formula, space group, system, theory, remark, ionization energy [eV], measured
CaMg5As4, P-3m1, "(11-20) surface, 4.3 Å film", r²SCAN+D4, -, 4.6, -
PbF₃, -, "film with its surfaces parallel to the (001) planes, thickness ≈ 9 Å, Br substituted for the outermost F", DFT (r2SCAN), -, 7.7, -
CdZn₂Se₃, -, "neutral antisite zinc on the cadmium sublattice (Zn_Cd) in a sheet, calculated in a cell of 36 atoms", EV93, -, 5.7, -
HfS₂ (hafnium disulfide), R3̄m, "2D sheet, number of layers: 3", rVV10, -, 6.5, -
AsSBr, P2₁/m, "2D sheet, number of layers: 2", r²SCAN+D3(BJ)-ATM, -, 6.4, -
ordered InP₀.₇₅As₀.₂₅, P3m1, "(112̄0) facet, 4.2 Å slab", hybrid DFT (HSE06), -, 6.0, -
FrRuF₆, R3̄m, "(112̄0) facet, 12.2 Å slab", hybrid DFT (HSE06), -, 9.4, -
ScSbSe₃, P2₁/m, "2D sheet, number of layers: 2", BEEF-vdW, -, 5.7, -
Ga₂AlAs₃, C2, "(100) facet, 12.0 Å slab", DFT (PBEsol), -, 5.1, -
ordered SnS₀.₅Se₁.₅, Cm, "2D sheet, 1 ML", DFT (LDA), doubtful, 6.2, -
BiSbSeTe2, -, sheet, WC, doubtful, 5.1, -
ordered MgSe₀.₈Te₀.₂, I4̄m2, "(100) facet, 6.4 Å slab", HSE12s, -, 5.9, -
NaInSe₂, R3̄m, "(112̄0) facet, 9.9 Å slab", DFT (PBEsol), -, 4.9, -
Ga4NP2As, Cm, "(010) surface, 9.3 Å film", DFT (PBEsol), -, 5.3, -
Mg2HgZnS4, I-42m, "(100) surface, 5.7 Å film", WC, -, 5.6, -
Ba₆PtAs₂, C2/m, "(010) facet, 4.6 Å slab", DFT (r2SCAN), -, 2.3, -
MgO, P63mc, "(11-20) surface, 6.5 Å film", HISS, -, 7.2, MgO (Fm-3m): ionisation energy 6.7 eV (MIES)
SrPdTe, I4₁md, "(110) facet, 4.7 Å slab", SCAN+rVV10, -, 3.9, -
SrBiBS₄, C2/m, "(001) facet, 14.6 Å slab", HSE12, -, 6.6, -
CaO (quicklime), P6₃/mmc, "(101̄0) facet, 10.3 Å slab", DFT (LDA), -, 4.3, -
GaAlPAs, P3m1, "(11-20) surface, 5.9 Å film", PBEsol+D3, -, 5.6, -
KCrO₂ (potassium chromite), P6₃/mmc, "(112̄0) facet, 7.6 Å slab", HSEsol, not the ground state, 2.8, -
Ca₂AsH, P4/nmm, "(100) facet, 6.5 Å slab", r²SCAN+D3(BJ), -, 3.3, -
Cs2Al2P2S, C2/m, "(010) surface, 4.0 Å film", TASK, -, 3.3, -
RaAs₂O₆, P3̄1m, "(101̄1) facet, 10.4 Å slab", r²SCAN+D3(BJ)-ATM, -, 6.9, -
BaAgI₃, C2/m, "(001) facet, 15.2 Å slab", hybrid DFT (HSE06), -, 5.9, -
ordered MoS₀.₅Te₁.₅, C2/m, "2D sheet, 1 ML", DFT (LDA), doubtful, 5.5, -
avogadrite (potassium fluoroborate), Pnma, "(100) facet, 13.0 Å slab", DFT (PBEsol), -, 8.0, -
BeHg₃Te₄, I4̄2m, "(100) facet, 15.7 Å slab", DFT (r2SCAN), "doubtful: the cells may differ in a second way, such as a distortion that only some of them made, so their differences needn't come from the stated change", 5.2, -
KGaSe₂, C2/c, "(001) facet, 5.4 Å slab", DFT (r2SCAN), -, 5.4, -
Mo₂S₂SeTe, -, 2D sheet, DFT (PBEsol), doubtful, 5.1, -
wolframite-type FeVO4, P2/c, "(001) surface, 4.8 Å film", HISS, not the ground state, 9.6, -